Computed values

Compound & Space group & Functional & ⟨d⟩ from the Ta site to its 12 NNs [Å] \\
\hline
ZrTaAg8 & C2/m & DFT-PBEsol & 2.891 \\